Computed values

Calculations on Ba2ScCl7 (space group P2_1) with r²SCAN+rVV10 yield a shear modulus G of 10 GPa and a modulus of elasticity of 28 GPa. With r²SCAN+rVV10, we obtain for (SOF3)(PF6) (space group Pnma) a shear modulus G of 10 GPa and a modulus of elasticity of 26 GPa. Calculations on TiCoPt (space group Cmcm) with r2SCAN meta-GGA yield a shear modulus G of 76 GPa and a modulus of elasticity of 202 GPa. With r²SCAN+rVV10, we obtain for Be(OH)2 (space group P2_12_12_1) a shear modulus G of 42 GPa and a modulus of elasticity of 102 GPa. With r²SCAN+rVV10, we obtain for Mg2TeS (space group I-42d) a shear modulus G of 16 GPa and a modulus of elasticity of 44 GPa. With r2SCAN meta-GGA, we obtain for wurtz-stannite Li2CdGeO4 a shear modulus G of 37 GPa and a modulus of elasticity of 97 GPa. With r2SCAN meta-GGA, we obtain for Cu9Fe9S16 (space group P-42m) a shear modulus G of 28 GPa and a modulus of elasticity of 76 GPa. Calculations on SnSbSe (space group C2/m) with r²SCAN+rVV10 yield a shear modulus G of 12 GPa and a modulus of elasticity of 32 GPa. With r²SCAN+U, we obtain for FeTa2S6 (space group P-31m) a shear modulus G of 39 GPa and a modulus of elasticity of 98 GPa. With r2SCAN meta-GGA, we obtain for KLiBeF4 (space group P63) a shear modulus G of 18 GPa and a modulus of elasticity of 48 GPa. With r2SCAN meta-GGA, we obtain for BaCa2O3 (space group P-3m1) a shear modulus G of 58 GPa and a modulus of elasticity of 146 GPa. With r2SCAN meta-GGA, we obtain for CaSc2O (space group P6_3/mmc) (NM calculation) a shear modulus G of 17.8 GPa and a modulus of elasticity of 48.7 GPa.